Computed values

r2SCAN run on amorphous InGaZnO4, Zn atom (bonded to 4 O; 3.39 Å from the defect) at interstitial H (charge +1; as a hydroxyl; nearest metals Ga at 2.4 Å, Zn at 2.6 Å, Ga at 2.6 Å, Ga at 3.1 Å and Zn at 3.1 Å) (remark: such values missed their lab check; a learned potential made the glass; the sign means little, as η is near 1) finished: ⁶⁷Zn NMR quadrupolar coupling parameter C_Q = 35.0 MHz, electric-field-gradient (EFG) asymmetry η = 0.98